First-principles data

Cl_O in amorphous In-Ga-Zn-O (In:Ga:Zn = 5:1:6)
functional: DFT-HSE06
remark: a learned potential made the glass; not checked against measurements
std. dev. of ΔEr among sites (O vacancy filling, reactant ½Cl2, charge state 0 to +1, Fermi level at the CB minimum): 0.52 eV
std. dev. of ΔEr among sites (O vacancy filling, reactant ½Cl2, charge state +2 to +1, Fermi level at the CB minimum): 0.28 eV

amorphous Al2O3 with 7.2 OH per nm², MoOCl4 adsorbed on a full inhibitor layer of aniline (bound by aniline + OH* → C6H6N* + H2O; 4.5 per nm²), less one molecule per cell,, 1.11 nm² cell
functional: rev-vdW-DF2//r2SCAN+rVV10
remark: not checked against measurements; includes a rearrangement of the surface; one patch of a glass that a learned potential made; the slab has a lower form
adsorption energy for molecular (undissociated) adsorption, negative if favorable: -0.92 eV

gas-phase protolysis Ir(acac)3 + HCl → Ir(acac)2Cl + Hacac, Hacac: acetylacetone (enol), acac: acetylacetonate
functional: ωB97M-V//ωB97X-D3(BJ)
remark: this method missed its lab check on transition metals' reaction enthalpies
ΔrH(298 K): 102.1 kJ mol⁻¹
reaction Gibbs free energy (T = 100 °C, p = 1 bar): 78.3 kJ mol⁻¹
reaction Gibbs free energy (T = 200 °C, p = 1 bar): 71.4 kJ mol⁻¹
reaction Gibbs free energy (T = 300 °C, p = 1 bar): 64.5 kJ mol⁻¹
reaction Gibbs free energy (T = 400 °C, p = 1 bar): 57.6 kJ mol⁻¹

amorphous indium gallium zinc oxide with an atomic ratio of In:Ga:Zn = 10:1:1, O atom (neighbours In at 2.22 Å (which has 4 O), In at 2.23 Å (5 O), In at 2.28 Å (5 O), In at 2.48 Å (6 O); 2.76 Å from the defect) at an O vacancy holding one H (charge 0; as H on metal; the missing O was bonded to 4 In; nearest metals In at 1.9 Å, In at 2.3 Å, Zn at 2.6 Å, In at 2.8 Å and In at 2.9 Å)
functional: HSE06 on r2SCAN geometries
remark: a learned potential made the glass; it may ionize in a larger cell; this form is never the stable one in HSE06
s-projected atomic spin population (PAW sphere): 0.006 electrons
p component of the local spin magnetization in the PAW sphere: 0.083 electrons

CF2O(a) → CFO(a) + F(a) on the Rh(111) facet
functional: optB88-vdW//rev-vdW-DF2
remark: not checked against measurements
reaction energy with each species adsorbed separately: -0.55 eV

perovskite-structured BaZrO3, (001) film at +3% biaxial strain, space group Ima2
functional: HSE06 on r2SCAN+rVV10 geometries
remark: not checked against measurements; its symmetry isn't settled
calculated E_gap: 4.51 eV

gas-phase dissociation AlCl3(NHMe2) → AlCl3 + HNMe2
functional: r2SCAN-D4//ωB97X-D3(BJ)
remark: not checked against measurements
bond dissociation energy (BDE) at 0 K: 1.85 eV

antipolar orthorhombic (Pbca) HfO2, clamped to the polar phase's (001) plane at +1% biaxial strain, in its own lowest orientation
functional: r2SCAN+rVV10
remark: not checked against measurements
smallest pseudocubic lattice constant: 4.956 Å
intermediate pseudocubic lattice parameter: 5.069 Å
largest pseudocubic lattice parameter: 5.283 Å